formula	functional	remark	result
Ta diffusion along the Σ5 (310)[001] symmetric tilt grain boundary in bcc Mo	DFT (PBEsol)	the same calculation in r2SCAN missed its lab check; may depend on the cell's width	Q = E_f + Em along [001] (E_f = 0 if no defect must form) 3.07 eV; activation energy difference relative to bulk diffusion, along the easiest direction -1.23 eV; minimum Qgb plus segregation energy, relative to lattice diffusion -1.20 eV
Al diffusion along the Σ5 (310)[001] symmetric tilt grain boundary in fcc Rh	DFT (r2SCAN)	this method missed its lab check	Q = E_f + Em along [1-30] (E_f = 0 if no defect must form) 2.24 eV
Mn migration along the fcc Cu Σ11 (332)[1-10] symmetric tilt GB	DFT (PBEsol)	the same calculation in r2SCAN missed its lab check	Q = E_f + Em along [1-10] (E_f = 0 if no defect must form) 1.35 eV; Q = E_f + Em along [11-3] (E_f = 0 if no defect must form) 1.84 eV
diffusion of Co along the (11-23)[1-100] symmetric tilt GB in hcp Ru	RPBE	the same calculation in r2SCAN missed its lab check; may depend on the cell's width	Q = E_f + Em along [11-2-2] (E_f = 0 if no defect must form) 2.31 eV; activation energy difference relative to bulk diffusion, along the easiest direction -3.04 eV; minimum Qgb plus segregation energy, relative to lattice diffusion -3.29 eV